Computed values

Ni(tmeda)Cl adsorbed on Ni/Si-terminated NiSi(111), tmeda: tetramethylethylenediamine by rev-vdW-DF2 => shortest adsorbate-to-substrate Ni–Si bond distance 2.18 Å, nearest-neighbor distance from adsorbate Ni to surface Ni 2.68 Å, shortest adsorbate-to-substrate N–Si bond distance 2.11 Å, shortest adsorbate-to-substrate Cl–Si bond distance 2.31 Å, d(Ni–N) in the adsorbate 2.15 Å, maximum C-N bond length within the adsorbate 1.51 Å
Co (P6_3/mmc, #194), cleavage fracture on a (0001) plane decorated with Nb_Co substitutional defects, Nb coverage 4.78 atoms nm⁻² or 1 per 4 primitive 1×1 cells, no net cell charge, cleavage through a 1.98 Å interlayer gap by DFT (PBEsol) => rigid-body separation energy E_sep at a crack opening of 2.2 Å 4.724 J m⁻², decohesion energy for complete rigid separation 5.120 J m⁻²